DFT results

Task: estimate the RPA@r2SCAN result for rhombohedral Li2RbSb (space group R-3m, no. 166) (remark: doubtful: it includes the strain energy of another functional's geometry).
Answer: formation energy -0.69 eV/atom

Task: estimate the PBEsol result for In3GaAl2Sb6 (space group Cm).
Answer: formation energy -0.09 eV/atom

Task: estimate the PET-OMAD-S (machine-learned potential) result for tetragonal GePt2SiTi2 (space group P-4m2, no. 115).
Answer: formation energy -0.94 eV/atom

Q: What does r2SCAN+D3(BJ) give for monoclinic Br5Ca2CdI (space group Cm, no. 8)?
A: The formation energy is -2.02 eV/atom.